Calculated properties

* aluminum-doped Hf0.5Zr0.5O2 in the polar Pca2_1 phase, Al on 6.25% of cation sites with compensating V_O on 1.56% of O sites, (001) film at +2% biaxial strain, one quasi-random Hf15Zr15Al2O63 cell, uniform polarization reversal with oxygen crossing the cation planes, through Pbcm: r2SCAN+rVV10 (remark: not checked against measurements) barrier height for polarization switching 168.4 meV per formula unit, total energy change on polarization reversal with the dopant configuration frozen 9.5 meV per formula unit, spontaneous polarization Ps (half the switched charge along c) 76.1 μC/cm²
* LaRu4B4 (space group P42/n), r2SCAN structure: PBEsol + Boltzmann transport with a constant relaxation time (remark: the same calculation in r2SCAN missed its lab check on Hall coefficients for a constant mean free path) ordinary Hall coefficient R0 at 295 K in a weak field parallel to a (negative for electron-like carriers) 10.1 ×10⁻¹⁰ m³/C, RH (ordinary, B → 0, B ∥ c, T = 295 K, negative if electron-like) 2.27 ×10⁻¹⁰ m³/C, ordinary Hall coefficient R0 in the weak-field limit at 295 K, averaged over directions (negative for electron-like carriers) 7.47 ×10⁻¹⁰ m³/C
* single Ag adatom on freestanding single-layer h-BN with an B-centred tetravacancy (central B and its three neighbours removed), at the transition state for passing through: r2SCAN+rVV10 absolute out-of-plane displacement from the sheet mid-plane 0.72 angstrom, QTAIM charge of Ag -0.01 e, Hirshfeld spin population of Ag, N↑ − N↓ 0.36 μB, net spin moment 1 μB, nearest-neighbor Ag–B distance 2.32 angstrom, sheet distortion energy (E_dist) 0.46 eV
* m-HfO2, N_O-Si_Hf, charge 0, spin 1/2, on the O site with 4 Hf at a mean 2.20 Å, about C1 symmetry, nucleus: O with 3 Hf at 2.03 to 2.11 Å, 2.62 Å from the atom with the most spin: PBEsol on HSE06 geometries (remark: this charge is never the stable one) isotropic hyperfine parameter a for ¹⁷O -3.68 MHz, b(¹⁷O) in A∥ = a + 2b -2.62 MHz, ¹⁷O quadrupole coupling constant -1.19 MHz, Voronoi spin population of the atom 0.015 electrons